Computed values

crystal; symmetry; system; theory; remark; result
Mg15Sb; P-6m2; -; MN15-L; -; electronic DOS in a window of about ±0.4 eV centered on the Fermi energy 0.365 states/eV per atom
Ba3Mg6Pt3AgAu2; Fmm2; -; GGA-PBEsol; -; "electronic DOS in a window of about ±0.4 eV centered on the Fermi energy 0.427 states/eV per atom; excess enthalpy over a mechanical mixture of I4mm BaMg2PtAu and I4mm BaMg2PtAg 0.102 meV per atom"
HfTi4NbN6; P4mm; -; TM; -; electronic DOS in a window of about ±0.4 eV centered on the Fermi energy 0.409 states/eV per atom
Ba7Al13; P-3m1; silicon-on-aluminum substitution (Si_{Al}) (6-fold site), substitution level 1/26; optPBE-vdW; -; electronic DOS in a window of about ±0.4 eV centered on the Fermi energy 0.461 states/eV per atom
VCr7; Cmmm; -; HSE; -; electronic DOS in a window of about ±0.4 eV centered on the Fermi energy 0.400 states/eV per atom
TaW3S3Se5; Cm; neutral tantalum-on-tungsten antisite defect (Ta_{W}) (next to 1 S and 5 Se), 24 atoms/cell; HISS; -; electronic DOS in a window of about ±0.4 eV centered on the Fermi energy 0.315 states/eV per atom
MnPtFe10; P1; -; r²SCAN; -; "electronic DOS in a window of about ±0.4 eV centered on the Fermi energy 0.922 states/eV per atom; spin polarization near EF -61.20 %; maximum spin magnetic moment on a single atom 3.115 μB"
MoAl5; P6322; -; vdW-DF3-opt2; -; electronic DOS in a window of about ±0.4 eV centered on the Fermi energy 0.201 states/eV per atom
Zr4CN3; P-1; -; r²SCAN+rVV10; -; electronic DOS in a window of about ±0.4 eV centered on the Fermi energy 0.282 states/eV per atom
V4Cr3Ru; Pmmm; -; AM05; -; electronic DOS in a window of about ±0.4 eV centered on the Fermi energy 0.688 states/eV per atom
V3Sn; P4/mmm; -; HSE; -; electronic DOS in a window of about ±0.4 eV centered on the Fermi energy 0.669 states/eV per atom
Pd5Cu4; I4/mmm; -; GGA-PBEsol; -; electronic DOS in a window of about ±0.4 eV centered on the Fermi energy 0.972 states/eV per atom
VNiGa; I4mm; -; BEEF-vdW; -; electronic DOS in a window of about ±0.4 eV centered on the Fermi energy 0.763 states/eV per atom
RhCoZnAl; F-43m; neutral Zn-on-Co antisite, 32-atom cell; OFR2; -; electronic DOS in a window of about ±0.4 eV centered on the Fermi energy 0.406 states/eV per atom
CoNi3Cu2Al6; Amm2; -; GGA-PBEsol; -; electronic DOS in a window of about ±0.4 eV centered on the Fermi energy 0.392 states/eV per atom
Mo5B2P; Fmmm; -; GGA-PBEsol; -; electronic DOS in a window of about ±0.4 eV centered on the Fermi energy 0.640 states/eV per atom
RuFeIr4; Pmmm; -; GGA-PBEsol; -; "electronic DOS in a window of about ±0.4 eV centered on the Fermi energy 1.008 states/eV per atom; spin polarization near EF -0.57 %; maximum spin magnetic moment on a single atom 2.138 μB"
Ba2RhAgN; P4/mmm; oxygen-on-nitrogen substitution (O_{N}), substitution level 1/6; AM05; -; electronic DOS in a window of about ±0.4 eV centered on the Fermi energy 0.421 states/eV per atom
La3GaO; P4/mmm; neutral H interstitial, 25-atom cell; r²SCAN; -; electronic DOS in a window of about ±0.4 eV centered on the Fermi energy 0.794 states/eV per atom
MoFe4Pt; F-43m; neutral iron-on-platinum antisite defect (Fe_{Pt}), 24 atoms/cell; r²SCAN; doubtful; "electronic DOS in a window of about ±0.4 eV centered on the Fermi energy 0.751 states/eV per atom; spin polarization near EF -29.56 %; net μ_spin per cell 36.65 μB; maximum spin magnetic moment on a single atom 3.103 μB"
Ba2AgAuSb2; P-6m2; tin-on-antimony substitution (Sn_{Sb}) (next to 3 Ag), substitution level 1/8; GGA-PBEsol; -; electronic DOS in a window of about ±0.4 eV centered on the Fermi energy 0.260 states/eV per atom
ordered LaPt2Ga1.5Al0.5; P-4m2; neutral platinum-on-lanthanum antisite defect (Pt_{La}), 30 atoms/cell; SOGGA; -; electronic DOS in a window of about ±0.4 eV centered on the Fermi energy 0.604 states/eV per atom
SrNi4Cu8; I4/mmm; cobalt-on-copper substitution (Co_{Cu}) (9-fold site), 12.5% Co substitution; LDA; -; "electronic DOS in a window of about ±0.4 eV centered on the Fermi energy 0.835 states/eV per atom; spin polarization near EF -33.05 %; net μ_spin per cell 2.027 μB; maximum spin magnetic moment on a single atom 1.518 μB"
Y2Ir3Ga; R-3m; -; GGA-PBEsol; -; electronic DOS in a window of about ±0.4 eV centered on the Fermi energy 0.648 states/eV per atom
CsCl-type PdIn; -; silicon-on-palladium substitution (Si_{Pd}), substitution level 1/16; LDA; -; electronic DOS in a window of about ±0.4 eV centered on the Fermi energy 0.350 states/eV per atom
Ag6Cu; R-3; neutral copper-on-silver antisite defect (Cu_{Ag}), 28 atoms/cell; GGA-PBEsol; -; electronic DOS in a window of about ±0.4 eV centered on the Fermi energy 0.274 states/eV per atom
molybdenum phosphide; P3m1; arsenic-on-molybdenum substitution (As_{Mo}), substitution level 1/18; r²SCAN; -; electronic DOS in a window of about ±0.4 eV centered on the Fermi energy 0.395 states/eV per atom
purple plague (AuAl2); -; nickel-on-aluminum substitution (Ni_{Al}), substitution level 1/16; HSE; -; electronic DOS in a window of about ±0.4 eV centered on the Fermi energy 0.315 states/eV per atom
Mn3FeP2; Pmc2_1; neutral phosphorus vacancy (V_{P}) (site 1 of 2), 24 atoms/cell; GGA-PBEsol; doubtful; "electronic DOS in a window of about ±0.4 eV centered on the Fermi energy 0.866 states/eV per atom; spin polarization near EF 5.87 %; net μ_spin per cell 3.297 μB; maximum spin magnetic moment on a single atom 2.834 μB"
NbMoAs2; Pc; -; r²SCAN+SOC; -; electronic DOS in a window of about ±0.4 eV centered on the Fermi energy 0.493 states/eV per atom
Mg2Ag5Cu; Pbam; neutral silver-on-magnesium antisite defect (Ag_{Mg}), 32 atoms/cell; GGA-PBEsol; -; electronic DOS in a window of about ±0.4 eV centered on the Fermi energy 0.284 states/eV per atom
MnCo3Al2; P4/mmm; mercury-on-aluminum substitution (Hg_{Al}), substitution level 1/8; GGA-PBEsol; -; "electronic DOS in a window of about ±0.4 eV centered on the Fermi energy 0.668 states/eV per atom; spin polarization near EF 44.64 %; net μ_spin per cell 15.97 μB; maximum spin magnetic moment on a single atom 2.773 μB"